With DFT-HSE06, we obtain for ThNa2P2 (10-11) in P-3m1 (10.1 Å film) a conduction band minimum below the vacuum level of 2.0 eV. With r2SCAN+rVV10, we obtain for Y2NBi (1 0 0) in P4/nmm (9.0 Å film) a conduction band minimum below the vacuum level of 2.9 eV. Calculations on In5N2P3 (0 1 0) in Cm (7.8 Å film) with optB88-vdW yield a conduction band minimum below the vacuum level of 4.4 eV. With PBEsol+D3, we obtain for ZnHgMgTe3 (0 1 0) in Cm (4.5 Å film) a conduction band minimum below the vacuum level of 3.2 eV.